DFT results

single Al adatom on NH-covered TiN(111) (θ_NH = 1 ML, occupying the next N layer's sites) by r2SCAN+rVV10 (remark: an idealized termination) → nearest N neighbor distance in the transition-state geometry of the most favorable hop 2.00 Å, transition-state height above the clean surface's topmost atom, for the lowest-barrier hop 0.38 Å, net Bader charge at the saddle point of the lowest-energy hopping path 1.11 e, absolute Hirshfeld spin moment of the adatom at the saddle point of the easiest hop 0.00 μ_B
isolated Co adatom on the bare AlN(10$\bar{1}$0) surface by r2SCAN+rVV10 (remark: functionals disagree on its spin) → nearest N neighbor distance in the transition-state geometry of the most favorable hop 2.06 Å, transition-state height above the clean surface's topmost atom, for the lowest-barrier hop 1.25 Å, net Bader charge at the saddle point of the lowest-energy hopping path -0.01 e, absolute Hirshfeld spin moment of the adatom at the saddle point of the easiest hop 2.48 μ_B